Simulation summary

r2SCAN+rVV10 run on a-SiO₂ with an OH site density of 4.1 sites/nm², reaction O-H* + MoCl5 → O-MoCl4* + HCl at a full inhibitor layer of methanesulfonic acid (bound by MeSO3H + OH* → CH3SO3* + H2O; 3.4 per nm²), less one molecule per cell,, cell footprint 1.45 nm² (remark: an unconfirmed saddle; one patch of a glass that a learned potential made; the slab has a lower form) finished: Bader charge of the reacting O atom at the transition state = -1.42 e, Bader charge of the reacting H atom at the transition state = 0.47 e, Bader charge of the reacting Mo atom at the transition state = 2.18 e, Bader charge of the reacting Cl atom at the transition state = -0.41 e
r2SCAN+rVV10 run on a-Al₂O₃ with an OH site density of 7.2 sites/nm², reaction C2H5O* + H2 → EtOH + H* at a full inhibitor layer of ethanol (bound by EtOH + OH* → C2H5O* + H2O; 5.4 per nm²), cell footprint 1.11 nm² (remark: one patch of a glass that a learned potential made; the reference surface relaxed to a lower form; the slab has a lower form) finished: Bader charge of the reacting O atom at the transition state = -1.31 e